Simulation summary

| Crystal | Space group | System | Functional | Remark | Net spin moment of the cell [μB] | Largest spin moment on one atom [μB] |
|---|---|---|---|---|---|---|
| HfZr3O8 (hafnium zirconium oxide) | Pmm2 | neutral Cu in an interstitial position, 24-atom cell | WC | - | 0.998 | 0.114 |
| SiO2 | P6322 | Sb-for-Si substitution, 8.33% Sb | PBEsol | - | 1 | 0.150 |
| BaPbTi2O6 (barium lead titanium oxide) | I4mm | neutral Ba self-interstitial, 30-atom cell | PBEsol | doubtful | 0.017 | 0.002 |
| Mn2SSe | R-3m | Sb-for-Se substitution, 1 in 7 | PBEsol | doubtful | 0.088 | 3.884 |